C10H8I2N2Ni (space group C2/c), on the lattice of C10H8I2N2Pt / TASK (remark: doubtful) / electron effective mass: 3.99 mₑ
BiFeIn2O6 (space group R3, No. 146) / HSE (remark: not the ground state) / net spin moment: 0.50 μ_B/atom